r2SCAN+rVV10 run on Ru8PdZn7Sb8 [Fm-3m] finished: calculated density = 9.20 g/cc, formation energy ΔEcp relative to the most competing phases = 24 meV atom⁻¹, cohesive energy of the solid = 4.08 eV/atom, Fermi-level density of states = 0.26 per eV per atom
DFT-r2SCAN run on Mn5O4 [Cm] finished: shear modulus G = 45 GPa, Young's modulus of elasticity = 121 GPa
DFT-r2SCAN run on ScTi4C5 [I4/m, No. 87] finished: compression modulus = 238 GPa
DD-RSH-CAM with spin-orbit coupling run on CuAl2PN4 [I-42m] finished: calculated lowest direct band-to-band transition energy minus band gap in DD-RSH-CAM = 1.12 eV